DFT results

1. bare c-TaN(100) (distorted), reaction [C5H14NSi]* + Hf(NMe2)4 → NMe2* + [C5H14NSi]Hf(NMe2)3* (Hf(NMe2)4 = tetrakis(dimethylamido)hafnium) at a full inhibitor layer of (dimethylamino)trimethylsilane (bound by SiMe3(NMe2) → SiC5H14N* + ½ H2; 1.9 per nm²), 1.54 nm² supercell: optB88-vdW//r²SCAN+rVV10 (remark: not checked against measurements; from a constrained structure, not a true saddle; its electronic state is in doubt; the ideal slab's distortion is peculiar to this cell; the true top may be higher) transition-state energy (relative to the separated reactants) 1.59 eV, activation barrier (from the adsorbed state) 2.81 eV
2. a-SiO2 (4.1 OH/nm²), reaction O-H* + Ta(NtBu)(NMe2)3 → O-Ta(NHtBu)(NMe2)3* (Ta(NtBu)(NMe2)3 = (tert-butylimido)tris(dimethylamido)tantalum) at a full inhibitor layer of (dimethylamino)trimethylsilane (bound by SiMe3(NMe2) + H* → SiC3H9* + C2H7N; 2.8 per nm²), 1.45 nm² supercell: rev-vdW-DF2//r²SCAN+rVV10 (remark: not checked against measurements; one patch of a glass that a learned potential made; the slab has a lower form) transition-state energy (relative to the separated reactants) 1.98 eV, activation barrier (from the adsorbed state) 2.57 eV, reaction energy (from the separated reactants to the adsorbed products) 1.49 eV
3. bare Mo(110), reaction [C4H9S]* + AlCl3 → Cl* + [C4H9S]AlCl2 at a full inhibitor layer of butanethiol (bound by BuSH → C4H9S* + ½ H2; 5.9 per nm²), 1.54 nm² cell: rev-vdW-DF2//r²SCAN+rVV10 (remark: not checked against measurements; from a constrained structure, not a true saddle; the products lie above the transition state; the top may be a constrained point on the way into the layer) transition-state energy (relative to the separated reactants) 1.89 eV
4. clean TiN(100), reaction Ru(cymene)(chd) → Ru(cymene)* + chd* (Ru(cymene)(chd) = (1,3-cyclohexadiene)(p-cymene)ruthenium) at a full inhibitor layer of aniline (bound by aniline → C6H6N* + ½ H2; 4.5 per nm²), 1.78 nm² supercell: rev-vdW-DF2//r²SCAN+rVV10 (remark: not checked against measurements; a surface atom is drawn up, over an unknown barrier; from a constrained structure, not a true saddle) transition-state energy (relative to the separated reactants) 5.68 eV, activation barrier (from the adsorbed state) 6.23 eV
5. a-HfO2 (6.7 OH/nm²), reaction O-H* + Hf(NMe2)4 → O-Hf(NMe2)3* + HNMe2 (Hf(NMe2)4 = tetrakis(dimethylamido)hafnium) at a full inhibitor layer of 1,2-ethanedithiol (bound by ethanedithiol + OH* → C2H5S2* + H2O; 3.3 per nm²), less one molecule per cell,, 1.19 nm² supercell: r²SCAN+rVV10 (remark: not checked against measurements; from a constrained structure, not a true saddle; one patch of a glass that a learned potential made) transition-state energy (relative to the separated reactants) -1.51 eV, shift of the transition-state energy by the inhibitor (inhibited less uninhibited surface, each at its best site) 0.54 eV
6. Si0.5Ge0.5(100), with OH on each dimer's Si and H on its Ge, on alternate sides of the row, reaction O-[C3H9Si]* + Ru(EtCp)2 → O-Ru(EtCp)* + [C3H9Si]EtCp (Ru(EtCp)2 = bis(ethylcyclopentadienyl)ruthenium) at a full inhibitor layer of (dimethylamino)trimethylsilane (bound by SiMe3(NMe2) + H* → SiC3H9* + C2H7N; 3.3 per nm²), less one molecule per cell,, 1.22 nm² cell: optB88-vdW//r²SCAN+rVV10 (remark: not checked against measurements; from a constrained structure, not a true saddle; one random arrangement of the alloy) transition-state energy (relative to the separated reactants) 4.05 eV, activation barrier (from the adsorbed state) 5.28 eV
7. clean tungsten (110) surface, reaction [C6H6N]* + AlCl3 → Cl* + [C6H6N]AlCl2* at a full inhibitor layer of aniline (bound by aniline → C6H6N* + ½ H2; 2.7 per nm²), 1.48 nm² supercell: optB88-vdW//r²SCAN+rVV10 (remark: not checked against measurements) transition-state energy (relative to the separated reactants) -0.45 eV, activation barrier (from the adsorbed state) 1.28 eV, reaction energy (from the separated reactants to the adsorbed products) -1.29 eV
8. bare Pnma-NiSi(010) (b < a, c), reaction MoO2Cl2 → MoOCl2* + O*, 1.13 nm² supercell: optB88-vdW//r²SCAN+rVV10 (remark: r2SCAN+rVV10 missed its lab check on barriers; other bonds change too; the slab has a lower form) transition-state energy (relative to the separated reactants) -1.53 eV
9. native oxide of Co metal (wurtzite CoO(0001) model, 5.7 bridging OH groups per nm²), reaction O-H* + SiMe2(NMe2)2 → O-SiMe2(NMe2)* + HNMe2 (SiMe2(NMe2)2 = bis(dimethylamino)dimethylsilane), 1.40 nm² supercell: rev-vdW-DF2//r²SCAN+rVV10 (remark: r2SCAN+rVV10 missed its lab check on barriers; a lower path may exist; this method nearly closes the oxide's gap) transition-state energy (relative to the separated reactants) 0.06 eV
10. clean ruthenium (0001) surface, reaction [C3H5O]* + Ru(tmm)(CO)3 → [C3H5O]Ru(tmm)(CO)2* + CO (Ru(tmm)(CO)3 = tricarbonyl(trimethylenemethane)ruthenium) at a full inhibitor layer of acetone (bound by acetone → C3H5O* + ½ H2; 4.4 per nm²), 1.57 nm² supercell: rev-vdW-DF2//r²SCAN+rVV10 (remark: not checked against measurements; from a constrained structure, not a true saddle) transition-state energy (relative to the separated reactants) 1.75 eV, activation barrier (from the adsorbed state) 2.36 eV
11. disordered RuO2 layer on Ru(0001), with 3.8 OH per nm² (a model of ruthenium's native oxide), reaction [C4H11O3P]* + Ru(tmm)(CO)3 → [C4H11O3P]Ru(tmm)(CO)2* + CO (Ru(tmm)(CO)3 = tricarbonyl(trimethylenemethane)ruthenium) at a full inhibitor layer of butylphosphonic acid (bound by BuPO3H2 + OH* → PC4H10O3* + H2O; 3.8 per nm²), less one molecule per cell,, 1.57 nm² supercell: r²SCAN+rVV10 (remark: not checked against measurements; an unconfirmed saddle; its electronic state is in doubt; one patch of a glass that a learned potential made; the reference layer relaxed to a lower form) transition-state energy (relative to the separated reactants) 1.18 eV
12. bare noncrystalline Al2O3, reaction Ru(tmm)(CO)3 → Ru(tmm)(CO)2* + CO (Ru(tmm)(CO)3 = tricarbonyl(trimethylenemethane)ruthenium) at a full inhibitor layer of aniline (bound by aniline → C6H6N* + H*; 2.7 per nm²), 1.11 nm² supercell: optB88-vdW//r²SCAN+rVV10 (remark: not checked against measurements; an unconfirmed saddle; one patch of a glass that a learned potential made) transition-state energy (relative to the separated reactants) 1.40 eV, activation barrier (from the adsorbed state) 2.63 eV, shift of the transition-state energy by the inhibitor (inhibited less uninhibited surface, each at its best site) 1.53 eV
13. hydroxylated hexagonal La2O3(0001) (10.0 OH/nm²), reaction Ru(tmm)(CO)3 → RuC7H6O3* (in which the surface's O-H bond parts; Ru(tmm)(CO)3 = tricarbonyl(trimethylenemethane)ruthenium) at a full inhibitor layer of aniline (bound by aniline + OH* → C6H6N* + H2O; 3.3 per nm²), less one molecule per cell,, 1.20 nm² supercell: r²SCAN+rVV10 (remark: not checked against measurements; the slab has a lower form; the surface has many forms, and lower ones may exist) transition-state energy (relative to the separated reactants) 0.19 eV, activation barrier (from the adsorbed state) 0.99 eV, shift of the transition-state energy by the inhibitor (inhibited less uninhibited surface, each at its best site) 0.38 eV
14. amorphous Si3N4 with 4.3 NH2 and 4.3 NH per nm², carrying the product of RuCpEt(CO)2 → RuC9H10O2* (with new covalent bonds), reaction Ru(C5H5)Et(CO)2* + H2 → RuH(C5H5)(CO)2* + C2H6, 1.16 nm² cell: ωB97M-V//r²SCAN+rVV10 (remark: not checked against measurements; a higher saddle may lie on the way; an approximate top, which may be no true saddle; its edge-sharing tetrahedra may be unusually reactive; one patch of a glass that a learned potential made; the reference surface relaxed to a lower form; the slab has a lower form) transition-state energy (relative to the separated reactants) 1.95 eV
15. clean copper (111) surface, reaction [C4H9S]* + Cu(hfac)2 → hfac* + [C4H9S]Cu(hfac) (Cu(hfac)2 = bis(hexafluoroacetylacetonato)copper) at a full inhibitor layer of butanethiol (bound by BuSH → C4H9S* + ½ H2; 6.1 per nm²), less one molecule per cell,, 1.48 nm² supercell: optB88-vdW//r²SCAN+rVV10 (remark: not checked against measurements; a surface atom is drawn up, over an unknown barrier; from a constrained structure, not a true saddle) transition-state energy (relative to the separated reactants) 0.49 eV
16. Si(100)-(2×1), with one NH2 and one H on each dimer, and every NH2 on the same side of the row, reaction [C4H9S]* + Ru(tmm)(CO)3 → [C4H9S]Ru(tmm)(CO)2* + CO (Ru(tmm)(CO)3 = tricarbonyl(trimethylenemethane)ruthenium) at a full inhibitor layer of butanethiol (bound by BuSH + NH2* → C4H9S* + NH3; 3.4 per nm²), 1.18 nm² cell: r²SCAN+rVV10 (remark: not checked against measurements; a spectator ligand has slipped on or left its metal; an unconfirmed saddle) transition-state energy (relative to the separated reactants) 1.70 eV, activation barrier (from the adsorbed state) 2.17 eV